Simulation summary

r2SCAN+rVV10 on rescaled PBEsol geometries predicts that cleavage through a sheet of Sc on Co sites in the (0001) plane of Co [#194] (4.78 Sc per nm² or 1 per 4 primitive cells of the plane, neutral cell, cut between atomic planes 1.98 Å apart) (remark: not checked against measurements) has a change in rigid work of separation per Sc atom relative to the pure crystal of -0.37 eV, a maximum traction under rigid separation (estimated at the PBEsol peak-traction opening) of 33.0 GPa and a relative change in maximum cleavage stress compared with the pristine crystal, estimated at the PBEsol peak-stress separation of -10.5 %.